| compound | symmetry | method | remark | result |
|---|---|---|---|---|
| ZrTiPd2Sn2 | P-4m2 | r2SCAN | without LO-TO splitting | highest optical phonon frequency at Γ 225 cm^-1 |
| LuTaO4 | P-4m2 | GW (G0W0@PBE) | doubtful | calculated minimum direct band gap 2.871 eV |